Compound & Case & Method & Remark & Result \\
\hline
ZrO$_{2}$ in the tetragonal P42/nmc structure with Sb replacing 12.5% of the cations, charge-balanced by vacancies on 3.12% of the O sites & fully relaxed, single Zr$_{28}$Sb$_{4}$O$_{62}$ SQS & r2SCAN+rVV10 & the tetragonal cell is distorted, and is tetragonal only on average & effective coordination number of Sb 4.0; mean bond length of Sb 2.099 Å; effective coordination number of Zr 6.5; mean bond length of Zr 2.144 Å; effective coordination number of O 3.2; mean bond length of O 2.142 Å \\
polar Pca2₁ Hf$_{0.5}$Zr$_{0.5}$O$_{2}$ containing Sb on 18.8% of cation sites together with compensating O-site vacancies on 4.69% of O sites & fully relaxed, single Hf$_{13}$Zr$_{13}$Sb$_{6}$O$_{61}$ SQS & r2SCAN+rVV10 & - & effective coordination number of Sb 4.3; mean bond length of Sb 2.119 Å; effective coordination number of Hf 6.5; mean bond length of Hf 2.125 Å; effective coordination number of Zr 6.3; mean bond length of Zr 2.132 Å \\
anatase-type TiO$_{2}$ doped with 1 Ti-site Sb and 1 O-site N per 8 formula units & lowest in energy of the arrangements tried, relaxed to σ$_{ij}$ = 0, Cm space group & r2SCAN+rVV10 & not checked against measurements & effective coordination number of Sb 6; largest displacement of Sb from its ideal site 0.02 Å; largest displacement of O from its ideal site 0.08 Å; largest displacement of N from its ideal site 0.06 Å \\
rutile TiO2 with 1 Be for Ti and 2 Sb for Ti in 8 formula units & lowest arrangement found, stress-free, space group P1 & r2SCAN+rVV10 & not checked against measurements; the rutile cell is partly reconstructed & effective coordination number of Sb 5.9; largest displacement of Sb from its ideal site 0.15 Å; mean bond length of Ti 1.932 Å; shortest bond of Ti 1.790 Å; effective coordination number of Ti 5.4; largest displacement of Ti from its ideal site 0.28 Å \\